compound; space group; case; method; average distance from Hf to its 8 nearest neighbors [Å]; average distance from Zr to its 8 nearest neighbors [Å]
HfZrGeSiO8; P2; 2/2 superlattice; DFT-r2SCAN; 2.189; 2.209